First-principles data

Calculations on TaNb5S4O4 (Pm) with GGA-PBEsol yield a formation energy of -1.6 eV atom⁻¹.
With GGA-PBEsol, we obtain for CrFeNi4S8 (F-43m) a formation energy of -0.5 eV atom⁻¹.